rev-vdW-DF2 gives CH3 adsorbed on Al-terminated θ-CuAl2(001) precovered with 15.7 Al per nm² (slab cell with a surface area of 1.46 nm²) a Bader charge on the adsorbate (net) of -0.69 e, an adsorption-induced work function change of 0.03 eV and a maximum harmonic vibrational wavenumber of the adsorbate of 3015 1/cm. rev-vdW-DF2 predicts that Co/Si-terminated CoSi(100) with adsorbed CH₃C(CH₂)N has a Bader charge on the adsorbate (net) of -1.05 e, a ΔΦ (after minus before adsorption) at one adsorbate per 1.17 nm² of -0.36 eV and a maximum harmonic vibrational wavenumber of the adsorbate of 3037 1/cm. rev-vdW-DF2 gives CH2CH adsorbed on Si-terminated TiSi(210) (axes b < c < a) a Bader charge on the adsorbate (net) of -1.21 e, a ΔΦ (after minus before adsorption) at one adsorbate per 0.97 nm² of -0.12 eV and a maximum harmonic vibrational wavenumber of the adsorbate of 3088 1/cm. rev-vdW-DF2 predicts that Al/Ni-terminated NiAl(110) with adsorbed CHCHN has a Bader charge on the adsorbate (net) of -1.86 e, a ΔΦ (after minus before adsorption) at one adsorbate per 0.94 nm² of -0.39 eV and a maximum harmonic vibrational wavenumber of the adsorbate of 3002 1/cm. rev-vdW-DF2 predicts that SiC adsorbed on Al-terminated γ-TiAl(110) has a Bader charge on the adsorbate (net) of -2.88 e, a ΔΦ (after minus before adsorption) at one adsorbate per 1.37 nm² of 0.10 eV and a maximum harmonic vibrational wavenumber of the adsorbate of 626 1/cm. rev-vdW-DF2 predicts that CH₃C(O)₂CHC(CH₂)O/Rh(211) has a Bader charge on the adsorbate (net) of -1.32 e, a ΔΦ (after minus before adsorption) at one adsorbate per 1.07 nm² of -0.33 eV and a maximum harmonic vibrational wavenumber of the adsorbate of 3095 1/cm. r²SCAN+rVV10 gives ZnEt2 adsorbed on Si0.5Ge0.5(100)-(2×1), with one Cl on each dimer atom (undissociated, 0.82 molecules/nm²) (remark: one random arrangement of the alloy; at best metastable, as a reacted form is lower in r2SCAN+rVV10) a Bader charge on the adsorbate (net, positive for electron loss) of 0.01 e and an adsorption-induced change in vacuum level, ΔE_vac of 0.08 eV. rev-vdW-DF2 gives Mo(cyclo[CCHCHCHCH]) adsorbed on Si-terminated tetragonal MoSi2(112) a Bader charge on the adsorbate (net) of -0.49 e, a ΔΦ (after minus before adsorption) at one adsorbate per 1.24 nm² of -0.35 eV and a maximum harmonic vibrational wavenumber of the adsorbate of 3148 1/cm. rev-vdW-DF2 predicts that oxygen adatom on the (110) surface of tungsten has a Bader charge on the adsorbate (net) of -1.12 e, a ΔΦ (after minus before adsorption) at one adsorbate per 1.14 nm² of 0.02 eV and a maximum harmonic vibrational wavenumber of the adsorbate of 505 1/cm. r²SCAN+rVV10 gives GaN(0001) with three Cl for every four top Ga atoms and adsorbed H₂O (undissociated, 0.95 molecules/nm²) (remark: distant slab atoms move, so it may depend on the cell's size; the slab has an unscreened polarization field) a Bader charge on the adsorbate (net, positive for electron loss) of 0.02 e and an adsorption-induced change in vacuum level, ΔE_vac of 0.02 eV. rev-vdW-DF2 gives CH₂C(N)CHO/Cu(111) a Bader charge on the adsorbate (net) of -0.85 e, a ΔΦ (after minus before adsorption) at one adsorbate per 0.9 nm² of -0.77 eV and a maximum harmonic vibrational wavenumber of the adsorbate of 3157 1/cm. r²SCAN+rVV10 predicts that N₂ adsorbed on hydroxylated α-Al₂O₃(0001) with 15.3 × 10¹⁴ bridging OH per cm² (undissociated, 0.73 molecules/nm²) has a Bader charge on the adsorbate (net, positive for electron loss) of -0.01 e and an adsorption-induced change in vacuum level, ΔE_vac of 0.02 eV. rev-vdW-DF2 predicts that CH₃C(C)CC(CH)CH₃/Ru(10-11) has a Bader charge on the adsorbate (net) of -1.10 e, a ΔΦ (after minus before adsorption) at one adsorbate per 0.93 nm² of -0.87 eV and a maximum harmonic vibrational wavenumber of the adsorbate of 3033 1/cm. r²SCAN+rVV10 gives SiMeCl3 adsorbed on bare NiSi(010), in the setting Pnma, whose b is the shortest axis (undissociated, 0.89 molecules/nm²) (remark: the thin slab distorts; the surface is metastable, as it has a lower form; at best metastable, as a reacted form is lower in r2SCAN+rVV10) a Bader charge on the adsorbate (net, positive for electron loss) of -0.98 e and a work function change upon adsorption of -0.33 eV. rev-vdW-DF2 predicts that MoCl adsorbed on Mo(110) precovered with 5.3 C per nm² (1.12 nm² cell) (remark: the surface itself rearranges; the layer rearranges into a higher form than its reference, and a lower one may exist; the layer has a lower arrangement that the search missed) has a Bader charge on the adsorbate (net) of 0.40 e, an adsorption-induced work function change of -0.39 eV and a maximum harmonic vibrational wavenumber of the adsorbate of 317 1/cm. rev-vdW-DF2 gives CCHCHCCCO adsorbed on Ir(211) a Bader charge on the adsorbate (net) of -0.79 e, a ΔΦ (after minus before adsorption) at one adsorbate per 1.09 nm² of -0.20 eV and a maximum harmonic vibrational wavenumber of the adsorbate of 3061 1/cm.